First-principles data

Within N12, a Ga-for-Cd substitution (Ga_Cd) (site 2 of 2) in Cd₂MgTe₃ [Cc, monoclinic] (1 out of 12) (remark: doubtful: it includes the strain energy of another functional's geometry) is found to have a substitution energy of 0.87 eV.
Within rev-vdW-DF2, a slab model of the (010) surface of Bi₇La₃ (roughly 13 Å in thickness, outermost Bi sites occupied by Sb) is found to have a density of states within about 0.2 eV of the Fermi energy of 0.493 states/eV per atom.
Within SevenNet-l3i5 (machine-learned potential), a neutral Pt antisite on the Fe site (Pt_Fe) in Fe₄HfPt [F4̄3m, cubic] (relative to the pure elements, supercell of 24 atoms) is found to have an E_form of -1.18 eV.
The (001) surface of Pd4P [I41/a] (5.6 Å film) was studied in DFT-PBEsol, where its work function equals 4.77 eV.